Simulation summary

When an O atom (bonded to 1 In and 2 Ga; 2.62 Å from the defect) at interstitial H (charge +1; as a hydroxyl; nearest metals Ga at 2.4 Å, Ga at 2.5 Å, Ga at 2.5 Å, Ga at 2.6 Å and In at 3.2 Å) in amorphous InGaO_x (In/Ga = 1/1) is calculated with LAK on r²SCAN geometries (remark: such values missed their lab check; a learned potential made the glass), the ¹⁷O C_Q is 4.42 MHz.

We ran HSE06 on r²SCAN+rVV10 geometries on NaCl-type Al$_{0.67}$Sc$_{0.33}$N with titanium substituting for 8.33% of the cations and carbon for 8.33% of the anions (fully relaxed Al$_{28}$Sc$_{16}$Ti$_4$C$_4$N$_{44}$ supercell, one special quasi-random structure) (remark: this method missed its lab check) and found that its calculated E$_{gap}$ (counting any defect levels) is 1.4 eV.

We ran ωB97X-D3(BJ) on the gas-phase insertion SiHCl3 + GeH2 → GeH2ClSiHCl2 and found that its internuclear separation of the reacting Si–Cl bond in the first reactant is 2.03 angstrom, its Si-Cl Mayer BO (reacting bond, reactant 1) is 1.22 and its Hirshfeld charge q_Si in reactant 1 is 0.35 e.

We ran r²SCAN+rVV10//rev-vdW-DF2 on RhCl(PF3)2* → Rh(PF3)2* + Cl* on Rh(211) precovered with 7.9 CH3/nm² (in-plane cell area 1.78 nm²) (remark: the same calculation in rev-vdW-DF2 missed its lab check on clean surfaces' barriers; the layer rearranges into a higher form than its reference, and a lower one may exist; a pose with a barely broken bond is lower; an adsorbed state may be short-lived; the barrier may be too high, as the path starts above the reactants' lowest state; the saddle has no imaginary mode on a rigid slab; the search may have missed a lower arrangement of the layer; the slab's lower magnetic state isn't used) and found that its transition-state energy relative to the adsorbed reactant is 0.66 eV.

We ran r²SCAN ΔSCF on r²SCAN+rVV10 geometries on an F atom (bonded to Si, and to Hf of the surface; F-Si 1.68 Å, F-surface Hf 2.32 Å) of intact adsorbed SiF4 on bare monoclinic HfO2(-111) (coverage 0.76 per nm²) (remark: its lab check passed, but had no case like this; at best metastable, as a reacted form is lower) and found that its binding energy E$_b$ of the fluorine 1s level with respect to the vacuum level of the surface without adsorbates (calibrated to one measured line) is 692.08 eV.

We ran HSE06 ΔSCF on r²SCAN+rVV10 geometries on a C atom (bonded to H and 2 C, and to Si of the surface; one of 2 alike) of intact adsorbed aniline on bare Si(100) in the p(2×2) buckled-dimer reconstruction (at a coverage of 0.85/nm²) (remark: not checked against measurements) and found that its carbon 1s core-level binding-energy shift relative to C bonded to H and 2 C in gaseous aniline, a mean over 2 such atoms is -0.24 eV.

We ran r2SCAN on an O atom (bonded to 1 Ga and 2 Zn; 2.83 Å from the defect) at an O vacancy holding one H (charge -1; as H on metal; the missing O was bonded to 2 In, 1 Ga and 1 Zn; nearest metals Ga at 1.6 Å, In at 2.1 Å, In at 2.2 Å, Zn at 2.9 Å and Zn at 3.0 Å) in In-Ga-Zn oxide (amorphous, 3:2:1 metal atomic ratio) (remark: such values missed their lab check; a learned potential made the glass; it may ionize in a larger cell; metals trap two of the electrons, and in HSE06 such forms are almost never as stable as charge +1) and found that its ¹⁷O C_Q is -3.44 MHz and its quadrupolar asymmetry parameter η$_Q$ is 0.67.

When Sb migration by the vacancy mechanism in Ti5Si3 [P63/mcm] (starting from Sb on Ti's site and a vacancy of Ti, whose lowest pair has Sb moved to Si's site) is calculated with optB86b-vdW on r²SCAN geometries (remark: not checked against measurements; the host rearranges differently round the pair and the lone vacancy), the impurity–vacancy binding energy (positive if attractive) is 0.41 eV.